Compound & System & Functional & Remark & Change in transition-state energy from the clean surface, with both energies relative to the gas [eV] \\
\hline
CH₃CH(CH₃)OH* → CH₃CH(CH₂)OH* + H* step on an Ru(0001) slab with 1.9 chd per nm² already adsorbed & 1.59 nm² cell, chd: 1,3-cyclohexadiene & RPBE//rev-vdW-DF2 & the clean surface's cell may differ in width & 0.53 \\
dissociation step *Mo(CO)₂ → *Mo(CO) + *CO on C/Mo(110) with 11.6 C atoms per nm² already on the surface & slab cell with a surface area of 1.12 nm² & rev-vdW-DF2 & this method missed its lab check on clean surfaces' barriers; the layer has a lower arrangement that the search missed; the surface itself rearranges; counts from the reactant's rearranged layer; the search may have missed a lower arrangement of the layer; may include a further rebuilding of the surface; the clean surface's value is doubtful & -0.01 \\